DFT results

- C₃≡Si• centre near the nitrided SiO2/4H-SiC interfaces on the polar faces, 0.7 Å into the 4H-SiC from interface 1, the Si face, (0001), of 4H-SiC against nitrided SiO2, total charge 0, reaction: Si• + H2O → Si-OH + H: DFT (r2SCAN) (remark: one path at one site in one model; the bonds that change differ from those named; not checked against measurements) forward activation energy 0.81 eV, activation energy of the reverse reaction 0.81 eV, energy of reaction (final minus initial state) 0.01 eV